Computed values

1. protonolysis reaction Ga(CH3)3(g) + HBr(g) → Ga(CH3)2Br(g) + CH4(g): ωB97X-D3(BJ) activation entropy at 298 K and 1 bar relative to the separated reactants on the singlet surface -141.8 J/(mol K), zero-point energy correction to the activation enthalpy from separated reactants (singlet pathway) 2.6 kJ mol⁻¹
2. protonolysis reaction W(OH)F5(g) + H2O(g) → W(OH)2F4(g) + HF(g): ωB97X-D3(BJ) activation entropy at 298 K and 1 bar relative to the separated reactants on the singlet surface -178.0 J/(mol K), zero-point energy correction to the activation enthalpy from separated reactants (singlet pathway) 8.6 kJ mol⁻¹
3. the gas-phase oxidative addition Pt(CH3)2(CO)2 + HI → PtH(CH3)2I(CO)2: ωB97X-D3(BJ) activation entropy at 298 K and 1 bar relative to the separated reactants on the singlet surface -147.2 J/(mol K), zero-point energy correction to the activation enthalpy from separated reactants (singlet pathway) 3.1 kJ mol⁻¹
4. the gas-phase oxygen transfer IrCl(CO)3 + N2O → IrOCl(CO)3 + N2: ωB97X-D3(BJ) activation entropy at 298 K and 1 bar relative to the separated reactants on the singlet surface -125.3 J/(mol K), zero-point energy correction to the activation enthalpy from separated reactants (singlet pathway) -8.6 kJ mol⁻¹
5. the gas-phase protolysis MoF6 + CH3C(O)OH → Mo(CH3C(O)O)F5 + HF: ωB97X-D3(BJ) activation entropy at 298 K and 1 bar relative to the separated reactants on the singlet surface -163.7 J/(mol K), zero-point energy correction to the activation enthalpy from separated reactants (singlet pathway) 1.7 kJ mol⁻¹
6. protonolysis reaction W(OH)3Cl2(g) + H2O(g) → W(OH)4Cl(g) + HCl(g): ωB97X-D3(BJ) (remark: a structure keeps a stray imaginary mode) doublet TS entropy relative to isolated reactants (T = 298 K, p = 1 bar) -149.4 J/(mol K), zero-point energy correction to the activation enthalpy from separated reactants (doublet pathway) -6.0 kJ mol⁻¹
7. the gas-phase protolysis SiHCl3 + CH3C(O)OH → SiCl3OC(CH3)(O) + H2: ωB97X-D3(BJ) activation entropy at 298 K and 1 bar relative to the separated reactants on the singlet surface -172.0 J/(mol K), zero-point energy correction to the activation enthalpy from separated reactants (singlet pathway) -5.5 kJ mol⁻¹
8. the gas-phase silylation Co(tmeda)Cl2 + SiH2Cl2 → Co(SiHCl2)(tmeda)Cl + HCl, tmeda: tetramethylethylenediamine: ωB97X-D3(BJ) activation entropy at 298 K and 1 bar from separated reactants, quartet path -181.4 J/(mol K), zero-point vibrational energy contribution to the activation enthalpy from separated reactants, quartet path -5.2 kJ mol⁻¹
9. the gas-phase oxidative addition Pt(CH2CHCH2)2 + HBr → PtH(CH2CHCH2)2Br: ωB97X-D3(BJ) activation entropy at 298 K and 1 bar relative to the separated reactants on the singlet surface -134.2 J/(mol K), zero-point energy correction to the activation enthalpy from separated reactants (singlet pathway) 3.8 kJ mol⁻¹
10. the gas-phase abstraction Al(C2H5)3 + F → Al(CH3CH)(C2H5)2 + HF: ωB97X-D3(BJ) doublet TS entropy relative to isolated reactants (T = 298 K, p = 1 bar) -107.2 J/(mol K), zero-point energy correction to the activation enthalpy from separated reactants (doublet pathway) -3.5 kJ mol⁻¹
11. metathesis reaction SiBr4 + SiH2Cl2 → SiHBr3 + SiHBrCl2 in the gas phase: ωB97X-D3(BJ) activation entropy at 298 K and 1 bar relative to the separated reactants on the singlet surface -167.7 J/(mol K), zero-point energy correction to the activation enthalpy from separated reactants (singlet pathway) 3.4 kJ mol⁻¹
12. protonolysis reaction SiHCl2OCH3(g) + CH3OH(g) → SiCl2(OCH3)2(g) + H2(g): ωB97X-D3(BJ) activation entropy at 298 K and 1 bar relative to the separated reactants on the singlet surface -171.4 J/(mol K), zero-point energy correction to the activation enthalpy from separated reactants (singlet pathway) -4.4 kJ mol⁻¹
13. metathesis reaction TiF4 + BBr3 → TiBrF3 + BBr2F in the gas phase: ωB97X-D3(BJ) activation entropy at 298 K and 1 bar relative to the separated reactants on the singlet surface -143.8 J/(mol K), zero-point energy correction to the activation enthalpy from separated reactants (singlet pathway) 0.6 kJ mol⁻¹
14. the gas-phase ligand exchange GaF3 + SiH2I2 → GaF2I + SiH2FI: ωB97X-D3(BJ) activation entropy at 298 K and 1 bar relative to the separated reactants on the singlet surface -163.8 J/(mol K), zero-point energy correction to the activation enthalpy from separated reactants (singlet pathway) 3.5 kJ mol⁻¹
15. gas-phase abstraction by H from V(N(CH3)2)4, giving V(CH3NCH2)(N(CH3)2)3 + H2: ωB97X-D3(BJ) ΔS‡(298 K, 1 bar) from separated reactants on the triplet surface -83.1 J/(mol K), zero-point energy contribution to the activation enthalpy relative to the separated reactants on the triplet pathway -5.3 kJ mol⁻¹
16. protonolysis reaction ReF6(g) + N2H4(g) → Re(NH2NH)F5(g) + HF(g): ωB97X-D3(BJ) doublet TS entropy relative to isolated reactants (T = 298 K, p = 1 bar) -188.9 J/(mol K), zero-point energy correction to the activation enthalpy from separated reactants (doublet pathway) 3.5 kJ mol⁻¹
17. protonolysis reaction Si(NH2)(OCH3)3(g) + NH3(g) → Si(NH2)2(OCH3)2(g) + CH3OH(g): ωB97X-D3(BJ) activation entropy at 298 K and 1 bar relative to the separated reactants on the singlet surface -182.0 J/(mol K), zero-point energy correction to the activation enthalpy from separated reactants (singlet pathway) 3.3 kJ mol⁻¹
18. protonolysis reaction Ga(CH3)3(g) + CH3CH2OH(g) → Ga(CH3CH2O)(CH3)2(g) + CH4(g): ωB97X-D3(BJ) activation entropy at 298 K and 1 bar relative to the separated reactants on the singlet surface -170.4 J/(mol K), zero-point energy correction to the activation enthalpy from separated reactants (singlet pathway) -3.9 kJ mol⁻¹
19. gas-phase silylation reaction SiBr4 + SiHCl3 → SiBr3SiCl3 + HBr: ωB97X-D3(BJ) activation entropy at 298 K and 1 bar relative to the separated reactants on the singlet surface -159.5 J/(mol K), zero-point energy correction to the activation enthalpy from separated reactants (singlet pathway) -6.4 kJ mol⁻¹
20. gas-phase reaction of Al(CH3CH(CH3)O)(CH3)I with HI to form Al(CH3CH(CH3)O)I2 and CH4: ωB97X-D3(BJ) activation entropy at 298 K and 1 bar relative to the separated reactants on the singlet surface -161.4 J/(mol K), zero-point energy correction to the activation enthalpy from separated reactants (singlet pathway) 1.1 kJ mol⁻¹
21. protonolysis reaction Zn(C2H5)(NH2)(g) + NH3(g) → Zn(NH2)2(g) + C2H6(g): ωB97X-D3(BJ) activation entropy at 298 K and 1 bar relative to the separated reactants on the singlet surface -148.3 J/(mol K), zero-point energy correction to the activation enthalpy from separated reactants (singlet pathway) -5.7 kJ mol⁻¹
22. the gas-phase abstraction Ru(EtCp)(dmpd) + F → Ru(cyclo[C(CHCH3)CHCHCHCH])(dmpd) + HF, dmpd: 2,4-dimethylpentadienyl: ωB97X-D3(BJ) doublet TS entropy relative to isolated reactants (T = 298 K, p = 1 bar) -119.1 J/(mol K), zero-point energy correction to the activation enthalpy from separated reactants (doublet pathway) -14.0 kJ mol⁻¹
23. the gas-phase protolysis Ti(N(CH3)2)4 + (CH3)2NNH2 → Ti(CH3N(CH3)NH)(N(CH3)2)3 + HN(CH3)2: ωB97X-D3(BJ) activation entropy at 298 K and 1 bar relative to the separated reactants on the singlet surface -226.3 J/(mol K), zero-point energy correction to the activation enthalpy from separated reactants (singlet pathway) 0.8 kJ mol⁻¹
24. protonolysis reaction MoO2Cl2(g) + CH3CH2OH(g) → MoO2(CH3CH2O)Cl(g) + HCl(g): ωB97X-D3(BJ) activation entropy at 298 K and 1 bar relative to the separated reactants on the singlet surface -170.3 J/(mol K), zero-point energy correction to the activation enthalpy from separated reactants (singlet pathway) -9.4 kJ mol⁻¹
25. gas-phase abstraction Ru(cymene)(chd) + CH3 → Ru(cyclo[CH2CHCHCHCHCH])(cymene) + CH4, chd: 1,3-cyclohexadiene, cymene: p-cymene: ωB97X-D3(BJ) doublet TS entropy relative to isolated reactants (T = 298 K, p = 1 bar) -145.0 J/(mol K), zero-point energy correction to the activation enthalpy from separated reactants (doublet pathway) -2.9 kJ mol⁻¹
26. gas-phase oxidative addition Pt(CH3)2(cod) + H2S → PtH(CH3)2(cod)(SH), cod: 1,5-cyclooctadiene: ωB97X-D3(BJ) activation entropy at 298 K and 1 bar relative to the separated reactants on the singlet surface -152.1 J/(mol K), zero-point energy correction to the activation enthalpy from separated reactants (singlet pathway) 4.3 kJ mol⁻¹
27. gas-phase protolysis MoHCp(CO)3 + HCOOH → MoH(HCOO)(CO)3 + CpH: ωB97X-D3(BJ) activation entropy at 298 K and 1 bar relative to the separated reactants on the singlet surface -174.0 J/(mol K), zero-point energy correction to the activation enthalpy from separated reactants (singlet pathway) -10.7 kJ mol⁻¹
28. protonolysis reaction GeH4(g) + HBr(g) → GeH3Br(g) + H2(g): ωB97X-D3(BJ) activation entropy at 298 K and 1 bar relative to the separated reactants on the singlet surface -112.0 J/(mol K), zero-point energy correction to the activation enthalpy from separated reactants (singlet pathway) 4.4 kJ mol⁻¹
29. protonolysis reaction SiBr4(g) + H2O2(g) → SiBr3OOH(g) + HBr(g): ωB97X-D3(BJ) activation entropy at 298 K and 1 bar relative to the separated reactants on the singlet surface -155.9 J/(mol K), zero-point energy correction to the activation enthalpy from separated reactants (singlet pathway) -5.8 kJ mol⁻¹
30. gas-phase reaction Al(iPr-amd)Cl2 → Al(CH3)Cl2 + CH3CH(CH3)NCNCH(CH3)CH3, iPr-amd: N,N'-diisopropylacetamidinate: PBE0-D3(BJ) (remark: the same calculation in ωB97M-V missed its lab check on main-group barriers; the saddle lies below the separated products; a bond opens before this saddle, over an unknown barrier) activation entropy at 298 K and 1 bar (one step) 12 J/(mol K)
31. protonolysis reaction TaH3(CH3O)2(g) + H2(g) → TaH4(CH3O)(g) + CH3OH(g): ωB97X-D3(BJ) activation entropy at 298 K and 1 bar relative to the separated reactants on the singlet surface -120.2 J/(mol K), zero-point energy correction to the activation enthalpy from separated reactants (singlet pathway) 11.8 kJ mol⁻¹
32. gas-phase oxidative addition Ru(PhEt) + H2S → RuH(PhEt)(SH), PhEt: ethylbenzene: ωB97X-D3(BJ) (ωB97X-V for some structures) (remark: spin-contaminated) activation entropy at 298 K and 1 bar relative to the separated reactants on the singlet surface -144.7 J/(mol K), zero-point energy correction to the activation enthalpy from separated reactants (singlet pathway) 3.6 kJ mol⁻¹